Computed values

formula & space group & theory & onset of direct absorption at 1 per μm [eV] & theoretical onset above band gap [eV] & onset of direct absorption at 10 per μm [eV] & direct absorption at 589 nm [per μm] & efficiency of an ideal solar cell 0.5 μm thick by direct absorption [%] \\
\hline
Tl$_{2}$Sn(PO$_{4}$)$_{2}$ & P$\bar{3}$ & r2SCAN shifted to the HSE06 gap & 5.07 & 0.10 & 5.19 & 0.00 & 0.0 \\
TlFeScCl$_{6}$ & C2 & r2SCAN+U+rVV10 shifted to the HSE06 gap & 3.89 & 0.19 & 4.46 & 0.00 & 0.2 \\
PaO2F & P3m1 & r2SCAN shifted to the HSE06 gap + SOC & 4.78 & 0.43 & 5.00 & 0.00 & 0.0 \\
CHF$_{2}$KO$_{4}$S$_{2}$ & P2$_{1}$/c & r2SCAN+rVV10 shifted to the HSE06 gap & 6.71 & 0.02 & 6.71 & 0.00 & 0.0 \\